Calculated properties

When the reaction W-O + NH3 → W-NH2 + H-O of one molecule with one W-O bond in a-WO₃ (chosen W–O bond of 1.69 Å (attacked W: 6 O neighbours, leaving O: 1 W neighbours)) is calculated with PBE0-D3(BJ) on r2SCAN+rVV10 geometries (remark: a learned potential made the glass; its cells are open ones, with large voids; the attacked bond doesn't fully break), the theoretical E_LUMO − E_HOMO at Γ for the TS cell is 3.12 eV and the theoretical zone-center band gap of the reacted supercell is 3.58 eV. We ran PBE0-D3(BJ) on r2SCAN+rVV10 geometries on the reaction Ge-Ge + H2O → Ge-OH + H-Ge of one molecule with one Ge-Ge bond in amorphous GeSe (at one 2.65 Å bond picked for a low transition state, with the attacked Ge bonded to 2 Se and 2 Ge, and the leaving Ge to 2 Se and 2 Ge at angles of 99°, 108° and 140° to the bond) (remark: a learned potential made the glass; the highest of 2 saddles) and found that its theoretical E_LUMO − E_HOMO at Γ for the TS cell is 1.94 eV. When the reaction Si-O + HCl → Si-Cl + H-O of one molecule with one Si-O bond in a-Hf₂Si₂O₅N₂ (one bond chosen for a low TS, 1.61 Å long, coordination 3 O + 1 N at the attacked Si and 2 Si at the leaving O, angle at that O 176°) is calculated with PBE0-D3(BJ) on r2SCAN+rVV10 geometries (remark: a learned potential made the glass; the attacked bond doesn't fully break; a higher saddle may lie on the way), the theoretical E_LUMO − E_HOMO at Γ for the TS cell is 4.98 eV. We ran PBE0-D3(BJ) on r2SCAN+rVV10 geometries on the reaction Ti-O + NH3 → Ti-NH2 + H-O of one molecule with one Ti-O bond in a-SrTiO₃ (one typical site, d(Ti–O) = 1.83 Å, ∠Ti–O–X = 90°, 94° and 129° to this bond, attacked Ti coordination 5 O, leaving O coordination 2 Ti + 2 Sr) (remark: a learned potential made the glass; the attacked bond doesn't fully break) and found that its theoretical E_LUMO − E_HOMO at Γ for the TS cell is 5.52 eV and its theoretical zone-center band gap of the reacted supercell is 5.36 eV.